Calculated properties

Compound, System, Functional, Remark, Result
a-HfO2 with an OH site density of 6.7 sites/nm², "(cyclopentadienyl)tris(dimethylamido)hafnium adsorbed on a full inhibitor layer of methanesulfonic acid (bound by MeSO3H + OH* → CH3SO3* + H2O; 4.2 per nm²), less one molecule per cell,, cell footprint 1.19 nm², gas pressure set to 10 Pa", transition-state theory on ωB97M-V//r²SCAN+rVV10, not checked against measurements; one patch of a glass that a learned potential made; the reference layer relaxed to a lower form; with estimated vibrations, "log10 of the equilibrium fractional coverage by the intact molecule, ignoring reactions (250 °C) -6.1"
a-SiO2 with an OH site density of 4.1 sites/nm², "HfCl4 adsorbed on a full inhibitor layer of 1,2,4-triazole (bound by triazole + OH* → C2H2N3* + H2O; 3.4 per nm²), less one molecule per cell,, cell footprint 1.45 nm², gas pressure set to 10 Pa", transition-state theory on HSE06-D3(BJ)//r²SCAN+rVV10, not checked against measurements; one patch of a glass that a learned potential made; the slab has a lower form; with estimated vibrations, "log10 of the equilibrium fractional coverage by the intact molecule, ignoring reactions (250 °C) 0.0"
pristine Ru(0001), "(ethylcyclopentadienyl)(pyrrolyl)ruthenium adsorbed on a full inhibitor layer of acetylacetone (enol) (bound by Hacac → C5H7O2* + ½ H2; 2.5 per nm²), less one molecule per cell,, cell footprint 1.57 nm², gas pressure set to 10 Pa", transition-state theory on rev-vdW-DF2//r²SCAN+rVV10, not checked against measurements; with estimated vibrations, "log10 of the equilibrium fractional coverage by the intact molecule, ignoring reactions (250 °C) -2.7"
"amorphous Si3N4, surface groups: 4.3 NH2/nm² + 4.3 NH/nm²", "Mo(CO)6 adsorbed on a full inhibitor layer of trichloro(propyl)silane (bound by Si(nPr)Cl3 + H* → SiC3H7Cl2* + HCl; 2.6 per nm²), cell footprint 1.16 nm², gas pressure set to 10 Pa", transition-state theory on ωB97M-V//r²SCAN+rVV10, not checked against measurements; one patch of a glass that a learned potential made; the slab has a lower form; with estimated vibrations, "log10 of the equilibrium fractional coverage by the intact molecule, ignoring reactions (250 °C) -6.8"
pristine W(110), "tetrakis(ethylmethylamido)hafnium adsorbed on a full inhibitor layer of butylphosphonic acid (bound by BuPO3H2 → PC4H10O3* + ½ H2; 5.4 per nm²), less one molecule per cell,, cell footprint 1.48 nm², gas pressure set to 10 Pa", transition-state theory on optB88-vdW//r²SCAN+rVV10, not checked against measurements; the reference layer relaxed to a lower form; with estimated vibrations, "log10 of the equilibrium fractional coverage by the intact molecule, ignoring reactions (250 °C) -8.1"
amorphous Al2O3 with 7.2 OH per nm², "MoO2Cl2 adsorbed on a full inhibitor layer of hexamethyldisilazane (bound by SiMe3(NHSiMe3) + H* → SiC3H9* + SiC3H11N; 2.7 per nm²), 1.11 nm² cell, gas at 10 Pa", transition-state theory on ωB97M-V//r²SCAN+rVV10, not checked against measurements; one patch of a glass that a learned potential made; the slab has a lower form; with estimated vibrations, "log10 of the equilibrium fractional coverage by the intact molecule, ignoring reactions (400 °C) -9.6"
clean TiN (100) facet, "(1-ethyl-1,4-cyclohexadiene)(ethylbenzene)ruthenium adsorbed on a full inhibitor layer of acetic acid (bound by AcOH → C2H3O2* + ½ H2; 5.6 per nm²), cell footprint 1.78 nm², gas pressure set to 10 Pa", transition-state theory on r²SCAN+rVV10, not checked against measurements; its electronic state is in doubt; with estimated vibrations, "log10 of the equilibrium fractional coverage by the intact molecule, ignoring reactions (250 °C) -10.0"
pristine Cu(111), "tetrakis(dimethylamido)hafnium adsorbed on a full inhibitor layer of HCOOH (bound by HCOOH → CHO2* + ½ H2; 6.7 per nm²), cell footprint 1.48 nm², gas pressure set to 10 Pa", transition-state theory on optB88-vdW//r²SCAN+rVV10, not checked against measurements; with estimated vibrations, "log10 of the equilibrium fractional coverage by the intact molecule, ignoring reactions (250 °C) -8.2"